DFT results

With LDA, we obtain for a neutral missing I atom (next to 1 Rb and 5 Tl) in RbTl3I4 (space group Cmmm, no. 65) (32-atom host supercell) a computed largest Eg near the Fermi energy of 1.966 eV and a computed ε(lowest unoccupied) − ε(highest occupied) of 0.000 eV.